| compound | space group | method | result | experiment |
|---|---|---|---|---|
| KTaSeF4 | Cmc21 | r²SCAN+rVV10 | density 4.69 g/cm³; energy above competing phases 42 meV/atom; cohesive energy 5.15 eV/atom | - |
| C3N4 (carbon nitride) | I-42m | DFT (r2SCAN) | density 3.70 g/cm³; energy above competing phases 577 meV/atom; cohesive energy 5.43 eV/atom | C3N4 (cubic (c-C3N4), primitive): density 2.62 g/cm³ (X-ray density, recovered to ambient, X-ray diffraction) |
| BaIr2P2 | I4/mmm | optB86b-vdW | density 9.82 g/cm³; energy above competing phases 16 meV/atom; states at Fermi level 0.54 per eV per atom | - |
| Cs2ZnSb4 | I-42d | DFT-PBE | density 4.95 g/cm³; energy above competing phases 49 meV/atom; cohesive energy 2.17 eV/atom | - |
| TlGaO2 | Ima2 | DFT (r2SCAN) | density 8.09 g/cm³; energy above competing phases -17 meV/atom; cohesive energy 4.22 eV/atom | - |
| Sr2CdWO6 | P21/c | DFT (r2SCAN) | density 6.90 g/cm³; energy above competing phases -14 meV/atom; cohesive energy 5.60 eV/atom | - |
| Ba3Sr2Ge3 | Fmm2 | DFT (r2SCAN) | density 4.62 g/cm³; energy above competing phases 29 meV/atom; cohesive energy 3.32 eV/atom; states at Fermi level 0.11 per eV per atom | - |
| NaZr2NbN4 | Cmmm | DFT (r2SCAN) | density 6.29 g/cm³; cohesive energy 6.25 eV/atom; states at Fermi level 0.25 per eV per atom | - |
| AlPO4 | Cmcm | DFT (r2SCAN) | density 3.51 g/cm³; energy above competing phases 56 meV/atom; cohesive energy 5.85 eV/atom | AlPO4 (berlinite, P3121): density 2.62 g/cm³ (298 K) |
| VSiN3 | Cc | DFT (r2SCAN) | density 2.97 g/cm³; energy above competing phases 266 meV/atom; cohesive energy 5.62 eV/atom | - |
| Zn2SbI | I-42d | r²SCAN+rVV10 | density 5.19 g/cm³; cohesive energy 2.14 eV/atom | - |
| GaNS2Cl6 | Imm2 | r²SCAN+D4 | density 1.95 g/cm³; energy above competing phases 83 meV/atom | - |